crystal & symmetry & case & functional & lattice constant a [Å] & lattice constant b [Å] & lattice constant c [Å] & mean distance from the doped site to its nearest neighbour [Å] & change in volume per atom [%] \\
\hline
orthorhombic AgCNS & Pnnm & Fe dopant on an Ag site, 1 in 8 & PBEsol & 6.830 & 11.18 & 4.034 & 1.877 & -2.628 \\